a free-standing (111) film of 5 cation layers cut from polar orthorhombic (Pca21) HfO2, polar axis c, at +1.5% biaxial strain, with 1 × (OH⁻ added on the positive face and H⁺ added on the negative face) per 46 Å² cell / r2SCAN+rVV10 (remark: not checked against measurements) / percentage change from bulk in the separation of cation layers 1 and 2 (labelled from the positively polarised face) -0.6 % / percentage change from bulk in the separation of cation layers 2 and 3 (labelled from the positively polarised face) -0.2 % / percentage change from bulk in the separation of cation layers 3 and 4 (labelled from the positively polarised face) 0.1 % / percentage change from bulk in the separation of cation layers 4 and 5 (labelled from the positively polarised face) -0.5 %
the gas-phase reaction WO2 → WO + O / r2SCAN+rVV10//PBE0-D3(BJ) (remark: not checked against measurements; spin-orbit coupling is treated only roughly; a ground state's spin is unsure) / ΔH_rxn at 298 K 707.6 kJ mol⁻¹
zinc blende Al0.67Sc0.33N doped with 8.33% La on the cation sites, fully relaxed Al28Sc16La4N48 supercell, one special quasi-random structure / r2SCAN+rVV10 / effective coordination number (ECN) of Al 4.0 / mean bond distance of Al to its bonded neighbours 1.922 angstrom / effective coordination number (ECN) of Sc 4.0 / mean bond distance of Sc to its bonded neighbours 2.084 angstrom / effective coordination number (ECN) of La 4.0 / mean bond distance of La to its bonded neighbours 2.332 angstrom
bixbyite In2O3 (space group Ia-3), Al on In's site next to C on O's site, charge +2, C1 symmetry, local vibrational mode: the 2nd highest of 7, an asymmetric O-C-O stretch / RPBE at r2SCAN's lattice (remark: its lab check passed, but had no case like this; the structure may be metastable in r2SCAN) / ω_harm 1348 cm⁻¹
amorphous In-Zn mixed oxide with a molar In-to-Zn ratio of 2:1, O atom (bonded to 3 In; 2.75 Å from the defect) at interstitial H (charge +1; as a hydroxyl; nearest metals Zn at 2.3 Å, In at 2.6 Å, In at 2.7 Å, In at 2.8 Å and In at 2.8 Å) / r2SCAN meta-GGA (remark: such values missed their lab check; a learned potential made the glass) / electric quadrupole coupling constant C_Q of the O-17 nucleus 3.39 MHz / EFG tensor asymmetry 0.57
O interstitial in amorphous InGaZnO4 (cooling rate 270 K/ps), at a site where it rests at charge 0 as a peroxide ion, with O bonded to Ga at 2.05 Å, and O bonded to Zn at 1.98 Å, In at 2.28 Å, In at 2.29 Å, Fermi level at the conduction band minimum, against ½O2 / HSE06 (relaxed in HSE06) (remark: a learned potential made the glass; not checked against measurements, and a related check on crystals missed; one site in one model; includes a lasting rearrangement of the glass) / defect formation energy E^f[X^q] for q = -2 -1.14 eV
hydroxylated α-cristobalite SiO2(101) (single silanols, 4.9 OH/nm²), band of the scissor of NH2 bonded to Hf and N (one mode per cell) at the reacting site after the step O-HfCl3* + N2H4 → O-HfCl2(NHNH2)* + HCl (earlier: HfCl4 binds at O-H and loses Cl as HCl), cell covering 1.6 square nanometres / rev-vdW-DF2 (remark: not checked against measurements; the product may have lower forms) / I_IR per cell (E ⊥ surface) 5.9 km/mol
the reaction cyclo[C(CH2CH)CH(O)CHCHCHCH]* → cyclo[C(CHCH)CH(O)CHCHCHCH]* + H* on Ru(10-11) / harmonic transition-state theory on RPBE//rev-vdW-DF2 / log10 of the rate constant of the forward reaction in s⁻¹ at 200 °C 11.0 / log10 of the rate constant of the forward reaction in s⁻¹ at 300 °C 11.4 / log10 of the rate constant of the forward reaction in s⁻¹ at 400 °C 11.6 / log10 of the reverse rate coefficient in s⁻¹ per surface site at 300 °C, for unit coverages of the reacting species 6.2